DFT results

Cd2 Pb4 S3 Se3 (Pmmn), 2/2 superlattice / PET-OMAD-S (machine-learned potential) / volume 25.0 Å³/atom
Co1 Cr4 Rh1 (F-43m), 1/1 superlattice / DFT-HSE06 / volume 11.5 Å³/atom
Au1 Ca1 Cu1 Sn2 (P2/m), 1/1 superlattice / HSE12s / volume 23.2 Å³/atom
Ni1 Ta1 (Pmma) / AM05 / volume 13.8 Å³/atom
MnRhCoGa (F-43m) / DFT-r2SCAN / volume 12.8 Å³/atom
Ge1 Ir4 Si1 (Pmc2_1), 1/1 superlattice / DFT-r2SCAN / volume 13.9 Å³/atom
B3 C3 W4 (C2/m), 2/2 superlattice / DFT-r2SCAN / volume 10.0 Å³/atom
Ti6AgAu (F4132), 2 + 2 superlattice / EAM (force field) / volume 18.4 Å³/atom